Computed values

## reaction Ru(acac)2(CO)2* + O* → Ru(CH3C(O)CHC(CH2)O)(acac)(CO)2* + OH* on Ru(10-15) precovered with 5.9 O per nm², 1.69 nm² cell, acac: acetylacetonate
r2SCAN+rVV10//rev-vdW-DF2 results
remark: the same calculation in rev-vdW-DF2 missed its lab check on clean surfaces' barriers; the layer rearranges into a higher form than its reference, and a lower one may exist; the search may have missed a lower arrangement of the layer; the clean surface's cell may differ in width
energy of the transition state less that on the clean surface, both relative to the gas: 2.61 eV

## the reaction Rh(C2H4)2(Cp)* → Rh(cyclo[CCHCHCHCH])(C2H4)2* + H* on Rh(211) precovered with 11.2 H per nm², 1.78 nm² cell
r2SCAN+rVV10//rev-vdW-DF2 results
remark: the same calculation in rev-vdW-DF2 missed its lab check on clean surfaces' barriers; the clean surface was searched harder than the layer; the slab's lower magnetic state isn't used; the clean surface's value is doubtful
energy of the transition state less that on the clean surface, both relative to the gas: 0.85 eV